Task: estimate the r²SCAN+U result for α-nickel orthosilicate.
Answer: energy offset ΔE to the next same-spin valence band 0.00 eV

Task: estimate the r²SCAN+U result for Ba2ZrMoO6 [#139].
Answer: energy offset ΔE to the next same-spin valence band 0.00 eV

Task: estimate the r²SCAN+U result for CoInF6 [P-1].
Answer: energy offset ΔE to the next same-spin valence band 0.06 eV

Task: estimate the r2SCAN result for InPuO4(OH)2 [P-1].
Answer: energy offset ΔE to the next same-spin valence band 0.18 eV